compound	space group	case	theory	remark	result
Si2C3	Imm2, #44	pressurized to 3 GPa	rev-vdW-DF2	-	volume 9.9 Å³ per atom
ScTlTe3	Cmc2_1, #36	fixed ScInTe3 cell	r2SCAN+rVV10	doubtful: the gap is so narrow that the bands may be crossed or inverted	calculated band gap 0.02 eV
SnGe2SiO8	Cmmm	+0.8% uniaxial strain along [010]	DFT-PBEsol	-	mean electron effective mass 0.25 electron masses
PdFeOTe	Pmmn, #59	FM configuration	DFT-HSE06	-	largest spin moment on one atom 3.824 μB
Pd8TeS	P-4	+1.5% shear strain between [110] and [001]	optB88-vdW	-	density of states within about 0.2 eV of the Fermi level 0.486 states/eV per atom
CaTeSe2	P4mm, #99	-	RPA@r2SCAN	doubtful: it includes the strain energy of another functional's geometry	formation energy -0.88 eV per atom
B4P3As	R3m, #160	-	DFT-r2SCAN	without LO-TO splitting	highest zone-center phonon frequency 807 cm⁻¹
hexagonal Ge2Bi2Te5	-	-	PBE0@PBE	-	calculated smallest direct gap 1.593 eV
Cu5Al3	P3m1, #156	-	DFT-r2SCAN	-	shear modulus (Hill average) 46.10 GPa; Young's modulus (Hill average) 123.4 GPa; elastic constant C11 180.1 GPa; elastic constant C12 106.3 GPa; elastic constant C13 83.82 GPa; elastic constant C33 244.6 GPa
CoCuAl	I4mm	+1.5% uniaxial strain along [100], other dimensions held	OFR2	-	calculated band gap 0.00 eV
Sc3Ga	Pm-3m	-	rMS-RPBEl	-	density of states within about 0.2 eV of the Fermi level 1.715 states/eV per atom; mean Fermi velocity 2.003 10⁵ m/s; energy relative to the P63/mmc structure 21.17 meV/atom
MgAsP	C222, #21	-	DFT-HSE06	-	longest distance from P to its first shell of neighbours 2.612 Å